Calculations on CaZnH4 [Cmmm, No. 65] with DFT-PBE yield a D_calc of 2.652 g/cm³, a ⟨dNN⟩ of 1.880 angstrom, a cell length a of 5.429 angstrom, a length of lattice vector b of 6.792 angstrom, a lattice parameter c of 3.719 angstrom and a ⟨d⟩ from the Ca site to its 6 NNs of 2.208 angstrom.
With DFT-PBE, we obtain for CuAuO2 [R-3m, No. 166] a D_calc of 8.250 g/cm³, a ⟨dNN⟩ of 1.911 angstrom, a cell length a of 3.536 angstrom, a lattice parameter c of 16.31 angstrom and a ⟨d⟩ from the Au site to its 6 NNs of 2.238 angstrom.
With DFT-r2SCAN, we obtain for NiSc [Pm-3m, No. 221] ((001)-plane biaxial strain: +1.5%) a D_calc of 5.426 g/cm³, a ⟨dNN⟩ of 2.742 angstrom, a d_min(Sc–first shell) of 2.742 angstrom, a longest center-to-vertex distance in the Sc coordination polyhedron of 2.742 angstrom and a strain perpendicular to the (001) plane of -1.556 %.
With PBE+D3(BJ), we obtain for VReS4 [P-3m1, No. 164] a D_calc of 6.173 g/cm³, a ⟨dNN⟩ of 2.363 angstrom, a cell length a of 3.133 angstrom, a lattice parameter c of 23.12 angstrom and a ⟨d⟩ from the V site to its 6 NNs of 2.335 angstrom.
With DFT-PBE, we obtain for VNbSe4 [Cmmm, No. 65] a D_calc of 5.644 g/cm³, a ⟨dNN⟩ of 2.510 angstrom, a cell length a of 8.756 angstrom, a length of lattice vector b of 8.862 angstrom, a lattice parameter c of 3.486 angstrom and a ⟨d⟩ from the Se site to its 3 NNs of 2.540 angstrom.
Calculations on VHf2S3Se3 [P3m1, No. 156] with PBE+D3(BJ) yield a D_calc of 6.403 g/cm³, a ⟨dNN⟩ of 2.541 angstrom, a cell length a of 3.556 angstrom, a lattice parameter c of 17.55 angstrom and a ⟨d⟩ from the Hf site to its 6 NNs of 2.559 angstrom.
With DFT-PBE, we obtain for SnZnO2 [P3m1] (remark: doubtful) a D_calc of 5.420 g/cm³, a lattice parameter c of 20.28 angstrom and a ⟨d⟩ from the Sn site to its 4 NNs of 2.470 angstrom.
Calculations on Li2AgAlN2 [Pmn21, No. 31] with DFT-PBE yield a D_calc of 4.555 g/cm³, a ⟨dNN⟩ of 1.995 angstrom, a cell length a of 3.218 angstrom, a length of lattice vector b of 8.270 angstrom, a lattice parameter c of 4.842 angstrom and a ⟨d⟩ from the Ag site to its 7 NNs of 2.554 angstrom.
With rev-vdW-DF2, we obtain for WMoS4 [Pmma, No. 51] a D_calc of 6.288 g/cm³, a ⟨dNN⟩ of 2.412 angstrom, a cell length a of 12.38 angstrom, a length of lattice vector b of 3.170 angstrom, a lattice parameter c of 5.492 angstrom and a ⟨d⟩ from the S site to its 3 NNs of 2.413 angstrom.
With DFT (LDA), we obtain for cubic perovskite LaAlO3 ((001)-plane biaxial strain: +1.5%) a D_calc of 6.622 g/cm³, a ⟨dNN⟩ of 2.033 angstrom, a d_min(La–first shell) of 2.656 angstrom, a longest center-to-vertex distance in the La coordination polyhedron of 2.689 angstrom and a strain perpendicular to the (001) plane of -1.038 %. As measured, unstrained LaAlO3 (perovskite, R-3c) has a density of 6.532 g/cm³ (from unit-cell volume).
Calculations on NaLaZr2O6 [Amm2] with DFT-r2SCAN yield a D_calc of 5.197 g/cm³, a ⟨dNN⟩ of 2.134 angstrom, a cell length a of 8.313 angstrom, a length of lattice vector b of 5.779 angstrom, a lattice parameter c of 5.858 angstrom and a ⟨d⟩ from the Zr site to its 6 NNs of 2.082 angstrom.
With DFT-PBEsol, we obtain for Ga7YP8 [P3m1, No. 156] a D_calc of 4.041 g/cm³, a ⟨dNN⟩ of 2.379 angstrom, a cell length a of 3.872 angstrom, a lattice parameter c of 26.10 angstrom and a ⟨d⟩ from the Y site to its 4 NNs of 2.635 angstrom.